DFT results

r2SCAN+rVV10 gives Bi(Se) (next to 1 Mo and 2 W) in a sheet of WMoS2Se2 (substituted fraction x = 1/12) (remark: doubtful) an ionization potential of 5.99 eV. r2SCAN+SOC gives V(Si)^0 (next to 5 Si, 3 Ta and 2 W) in TaW2Si6 [C2/m, No. 12] (27-atom simulation cell, with respect to the elemental phases) (remark: doubtful: it includes the strain energy of another functional's geometry) a ΔEf of 2.80 eV. r2SCAN+D3(BJ) predicts that a sheet of Cu2WS4 [P-42m] (3 layers) has a conduction band minimum below the vacuum level of 4.24 eV. RPBE predicts that the (111) surface plane of gamma′-Pt3Al (d_slab = 4.5 Å) has a WF of 5.06 eV. WC gives V(Li)^0 (site 1 of 2) in Li3FeF6 [P-31m, No. 162] (cell size N_atoms = 30) a total spin moment ms of the cell of 14 μ_B and a maximum local spin moment of 3.833 μ_B. CHGNet 0.3.0 (machine-learned potential) predicts that the (100) surface plane of ZrCoH3 [Cmcm, No. 63] (d_slab = 5.3 Å) has a surface energy of 0.75 J/m^2. LDA gives GeBiSbSe4 [R3m, No. 160] a volume per atom of 25.8 Å^3/atom. r2SCAN+rVV10+SOC predicts that a neutral S vacancy (5-fold site) in PbSnS2 [Amm2] (24-atom cell, from the pure elements) (remark: doubtful: it includes the strain energy of another functional's geometry) has a ΔEf of 2.34 eV.